Crystal; System; Functional; Remark; Hf 4f7/2 binding energy shift relative to Hf bonded to 4 Cl in gas-phase HfCl₄ [eV]
monoclinic HfO₂(1̄11) hydroxylated to 2.3 bridged and 2.3 terminal OH groups/nm²; Hf atom (bonded to 4 Cl, and to 2 O of the surface) of intact adsorbed HfCl4, coverage 0.76 per nm²; HSE06 ΔSCF on r²SCAN+rVV10 geometries; "not checked against measurements; partly dissociated, with a bond stretched by over 18%; at best metastable, as a reacted form is lower; a bond of the surface opens; less sure for a transition metal in a compound"; -2.24